DFT results

1. hydrogen-terminated silicon (100)-(2×1) with singly capped dimer atoms and 5.1 × 10¹⁴ cm⁻² of chlorine in place of hydrogen, recoil ejection of Cl from the surface, single recoil event of 5.07 eV, outermost Cl knocked outward at 0° to the surface normal, 1 Cl-Si bond to the substrate, 1.18 nm² supercell at 0 K: r²SCAN molecular dynamics gain in potential energy (at 10.16 fs) 0.94 eV, gain in potential energy (at 22.5 fs) 2.13 eV, gain in potential energy (at 37.9 fs) 3.16 eV, gain in potential energy (at 55.5 fs) 3.87 eV, gain in potential energy (at 81.9 fs) 4.20 eV
2. bare m-HfO2(-111) surface, one impact of a neutral 25 eV Cl atom, incident along the normal, aimed at a point 0.1 Å from the highest Hf atom, on a line that passes 1.69 Å from O at the top and 0.10 Å from Hf 0.9 Å below the top, slab at 0 K, depths below the host's highest atom, negative above it: r²SCAN molecular dynamics (remark: one trajectory, not a mean) gain in potential energy (at 33.9 fs) 4.37 eV, gain in potential energy (at 42.1 fs) 1.74 eV, gain in potential energy (at 50.1 fs) 3.86 eV, gain in potential energy (at 58.3 fs) 5.12 eV, gain in potential energy (at 98.8 fs) 9.83 eV, gain in potential energy (at 139 fs) 10.17 eV
3. clean Pt(111), one impact of a neutral 6.8 eV Xe atom, incidence angle 30° from the surface normal, impact parameters 1.00 and 1.90 Å to two top-layer Pt atoms, slab at 0 K, depth measured from the topmost host atom, positive inward: r²SCAN molecular dynamics (remark: one trajectory, not a mean) gain in potential energy (at 382.4 fs) 1.08 eV
4. clean W(110), one impact of a neutral 25 eV Ar atom, θ_i = 0° from the normal, aim point 0.1 Å off the center of the widest top-layer gap, impact parameter b = 1.57 Å (top W) and 1.73 Å (top W), T_slab = 0 K, depth = 0 at the topmost host atom, positive downward: r²SCAN molecular dynamics (remark: one trajectory, not a mean) gain in potential energy (at 1.2 fs) -0.02 eV, gain in potential energy (at 7.1 fs) 0.05 eV, gain in potential energy (at 13 fs) 0.49 eV, gain in potential energy (at 19.1 fs) 1.88 eV, gain in potential energy (at 25.4 fs) 5.61 eV, gain in potential energy (at 33 fs) 15.31 eV
5. clean Cu(111), one impact of a neutral 25 eV Ar atom, incident at 90° to the surface plane, undeflected path 1.39 Å from one Cu and 1.43 Å from a second, both in the topmost layer, target temperature 0 K, depth increasing inward from the highest host atom: r²SCAN molecular dynamics (remark: one trajectory, not a mean) gain in potential energy (at 235.1 fs) 10.28 eV
6. (0001) graphite surface, one impact of a neutral 56 eV Ar atom, incident along the normal, aimed at a point 0.1 Å from the highest C atom, on a line that passes 0.10 Å from C at the top and 1.36 Å from C at the top, slab at 0 K, depths below the host's highest atom, negative above it: r²SCAN molecular dynamics (remark: the total energy wasn't well conserved; one trajectory, not a mean) gain in potential energy (at 170.4 fs) 16.47 eV, gain in potential energy (at 414.2 fs) 15.19 eV
7. bare p(2×2)-reconstructed Si0.5Ge0.5(100) surface with buckled dimers, one impact of a neutral 50 eV Ar atom, incident at 75° from the normal, on a line that passes 1.98 Å from Ge at the top and 1.95 Å from Si 0.9 Å below the top, slab at 0 K, depths below the host's highest atom, negative above it: r²SCAN molecular dynamics (remark: one trajectory, not a mean) gain in potential energy (at 0.8 fs) -0.02 eV, gain in potential energy (at 5 fs) 0.06 eV, gain in potential energy (at 9.2 fs) 0.41 eV, gain in potential energy (at 13.4 fs) 1.39 eV, gain in potential energy (at 17.7 fs) 2.76 eV, gain in potential energy (at 22 fs) 3.09 eV
8. α-quartz SiO2(0001) with 9.7 F per nm², recoil ejection of SiF2 from the surface, recoil: 17.83 eV to whole SiF2, direction: outward normal, Si-O bonds to surface: 2, depth of group's Si below highest atom: 1.29 Å, cell: 1.44 nm², temperature: 0 K, one trajectory: r²SCAN molecular dynamics (remark: may be off, as the trajectory didn't conserve energy well) gain in potential energy (at 7.5 fs) 2.38 eV, gain in potential energy (at 16.46 fs) 5.76 eV, gain in potential energy (at 26.15 fs) 8.61 eV, gain in potential energy (at 42.21 fs) 11.28 eV, gain in potential energy (at 79.44 fs) 14.18 eV, gain in potential energy (at 157.06 fs) 12.04 eV